Simulation summary

Ca3Al3N5 (space group No. 2) by GW (G0W0 from r²SCAN) → computed energy gap 4.3 eV
TlPdF6 (space group No. 2) by HSE06 → computed energy gap 2.4 eV